Computed values

With GGA-PBEsol, we obtain for Cu1 Ge3 Y2 [Fmmm, no. 69] a crystallographic density Dx of 6.59 g/cm3, an energy relative to competing phases of 27 meV per atom and a density of states at the Fermi level of 0.28 per eV per atom.
With r²SCAN, we obtain for Al2 Gd3 [P4₂/mnm, no. 136] a crystallographic density Dx of 6.58 g/cm3, an energy relative to competing phases of -45 meV per atom, a cohesive energy per atom of 4.26 eV atom⁻¹ and a density of states at the Fermi level of 0.52 per eV per atom. Measurements on Al2 Gd3 (phase not stated) find a density of 6.549 g/cm³ (X-ray density).
Calculations on Ga1 Hf2 [I4/mcm, no. 140] with r²SCAN+rVV10 yield a crystallographic density Dx of 12.19 g/cm3, an energy relative to competing phases of -12 meV per atom, a cohesive energy per atom of 5.95 eV atom⁻¹ and a density of states at the Fermi level of 0.81 per eV per atom.
With r²SCAN, we obtain for Ag2 Ba1 In2 [Pnma, no. 62] a crystallographic density Dx of 7.21 g/cm3, an energy relative to competing phases of 30 meV per atom, a cohesive energy per atom of 2.88 eV atom⁻¹ and a density of states at the Fermi level of 0.61 per eV per atom.
With r²SCAN+rVV10, we obtain for Na4 S8 Sn3 [C2/c, no. 15] a crystallographic density Dx of 3.26 g/cm3, an energy relative to competing phases of 42 meV per atom and a cohesive energy per atom of 3.54 eV atom⁻¹. Experimentally, it has a density of 3.23 g/cm³ (monoclinic).
With r²SCAN, we obtain for C54 Se1 Ti26 Zr27 [P1̄, no. 2] (spin polarization neglected) a crystallographic density Dx of 5.85 g/cm3, a cohesive energy per atom of 7.24 eV atom⁻¹ and a density of states at the Fermi level of 0.134 per eV per atom.
With r²SCAN, we obtain for La1 Se8 Zr4 [R3̄m, no. 166] a crystallographic density Dx of 5.34 g/cm3, an energy relative to competing phases of 12 meV per atom, a cohesive energy per atom of 5.34 eV atom⁻¹ and a density of states at the Fermi level of 0.35 per eV per atom.
Calculations on Bi1 Fe4 H4 Li12 O32 P7 [P1, no. 1] with r²SCAN+U yield a crystallographic density Dx of 3.42 g/cm3 and an energy relative to competing phases of 102 meV per atom.
Calculations on YCl2 [R3m] with r²SCAN+D4 yield a crystallographic density Dx of 3.42 g/cm3 and an energy relative to competing phases of 30 meV per atom.
With r²SCAN+rVV10, we obtain for Ba2CuGa [R3m] a crystallographic density Dx of 4.47 g/cm3, an energy relative to competing phases of 26 meV per atom, a cohesive energy per atom of 3.14 eV atom⁻¹ and a density of states at the Fermi level of 0.73 per eV per atom.
With HSEsol, we obtain for Ca7Ag16GaTe16 [P-3m1] a crystallographic density Dx of 6.49 g/cm3 and an energy relative to competing phases of 26 meV per atom.
With r²SCAN, we obtain for Cu1 La3 Ni3 [Cmcm, no. 63] a crystallographic density Dx of 7.62 g/cm3, an energy relative to competing phases of 3 meV per atom, a cohesive energy per atom of 4.48 eV atom⁻¹ and a density of states at the Fermi level of 0.70 per eV per atom.
With r²SCAN, we obtain for Pd1 Ru1 Zr4 [P4/mmm, no. 123] a crystallographic density Dx of 8.11 g/cm3, an energy relative to competing phases of 22 meV per atom, a cohesive energy per atom of 5.99 eV atom⁻¹ and a density of states at the Fermi level of 0.83 per eV per atom.
With r²SCAN, we obtain for layered perovskite Rb₂MgF₄ a crystallographic density Dx of 3.98 g/cm3, an energy relative to competing phases of -9 meV per atom and a cohesive energy per atom of 4.33 eV atom⁻¹.
Calculations on Hf3 Mg1 N4 [Pm3̄m, no. 221] with r²SCAN yield a crystallographic density Dx of 11.36 g/cm3, an energy relative to competing phases of -18 meV per atom, a cohesive energy per atom of 6.87 eV atom⁻¹ and a density of states at the Fermi level of 0.14 per eV per atom.
With r²SCAN, we obtain for Al1 Ta7 [Pm3̄, no. 200] a crystallographic density Dx of 15.05 g/cm3, a cohesive energy per atom of 7.51 eV atom⁻¹ and a density of states at the Fermi level of 0.707 per eV per atom.
With r²SCAN, we obtain for perovskite SrHfS3 [Pnma] a crystallographic density Dx of 5.17 g/cm3, an energy relative to competing phases of 7 meV per atom and a cohesive energy per atom of 5.49 eV atom⁻¹.
With r²SCAN+rVV10, we obtain for CuB11S12O54 [P1] a crystallographic density Dx of 2.84 g/cm3, an energy relative to competing phases of 27 meV per atom and a cohesive energy per atom of 5.09 eV atom⁻¹.
Calculations on Sm2ZnGa3 [Fmmm] with r²SCAN yield a crystallographic density Dx of 7.35 g/cm3, an energy relative to competing phases of 29 meV per atom and a density of states at the Fermi level of 0.62 per eV per atom.
Calculations on C4S2F12 [P21/c] with r²SCAN+rVV10 yield a crystallographic density Dx of 2.57 g/cm3, an energy relative to competing phases of 297 meV per atom and a cohesive energy per atom of 4.05 eV atom⁻¹.
Calculations on Dy3 O3 Sb1 [C2/m, no. 12] with r²SCAN+rVV10 yield a crystallographic density Dx of 8.54 g/cm3 and an energy relative to competing phases of 26 meV per atom.
With r²SCAN, we obtain for N3 Re1 Sr2 [C2/c, no. 15] a crystallographic density Dx of 6.99 g/cm3, an energy relative to competing phases of 46 meV per atom, a cohesive energy per atom of 5.12 eV atom⁻¹ and a density of states at the Fermi level of 0.11 per eV per atom.
With r²SCAN+rVV10, we obtain for Cd11 Te16 Zn4 Zr1 [I4̄2m, no. 121] a crystallographic density Dx of 5.70 g/cm3, an energy relative to competing phases of 72 meV per atom and a cohesive energy per atom of 2.59 eV atom⁻¹.
With r²SCAN+rVV10, we obtain for Si1 Te3 Y4 [Cmmm, no. 65] a crystallographic density Dx of 5.64 g/cm3, an energy relative to competing phases of 9 meV per atom, a cohesive energy per atom of 5.19 eV atom⁻¹ and a density of states at the Fermi level of 0.39 per eV per atom.
Calculations on Al1 Mn1 Ni14 [P4/mmm, no. 123] with r²SCAN yield a crystallographic density Dx of 8.67 g/cm3, an energy relative to competing phases of 23 meV per atom, a cohesive energy per atom of 4.63 eV atom⁻¹ and a density of states at the Fermi level of 1.13 per eV per atom.
With r²SCAN, we obtain for Cu2 Ge1 Mg1 Se4 [I4̄2m, no. 121] a crystallographic density Dx of 4.96 g/cm3, an energy relative to competing phases of 18 meV per atom and a cohesive energy per atom of 3.52 eV atom⁻¹.
Calculations on Ag24 Fe1 Sn7 [Imm2, no. 44] with r²SCAN yield a crystallographic density Dx of 9.74 g/cm3, an energy relative to competing phases of 59 meV per atom, a cohesive energy per atom of 2.95 eV atom⁻¹ and a density of states at the Fermi level of 0.29 per eV per atom.
With r²SCAN+rVV10, we obtain for In3 K1 Pt1 [I4mm, no. 107] a crystallographic density Dx of 7.23 g/cm3, an energy relative to competing phases of 85 meV per atom, a cohesive energy per atom of 3.35 eV atom⁻¹ and a density of states at the Fermi level of 0.50 per eV per atom.
With r²SCAN, we obtain for Ca3 Mo1 O6 [R3, no. 146] a crystallographic density Dx of 3.91 g/cm3, an energy relative to competing phases of 28 meV per atom and a cohesive energy per atom of 5.81 eV atom⁻¹.
With r²SCAN+rVV10, we obtain for Ba2AgScO4 [P4/mmm] a crystallographic density Dx of 5.79 g/cm3, an energy relative to competing phases of -1 meV per atom and a cohesive energy per atom of 5.67 eV atom⁻¹.
With r²SCAN+rVV10, we obtain for Be1 Hg2 Te3 [Cmc2₁, no. 36] a crystallographic density Dx of 7.34 g/cm3, an energy relative to competing phases of 13 meV per atom and a cohesive energy per atom of 2.38 eV atom⁻¹.
With r²SCAN, we obtain for Ba1 Ga2 Pt2 [P2₁/c, no. 14] a crystallographic density Dx of 9.67 g/cm3, an energy relative to competing phases of -57 meV per atom, a cohesive energy per atom of 4.74 eV atom⁻¹ and a density of states at the Fermi level of 0.38 per eV per atom.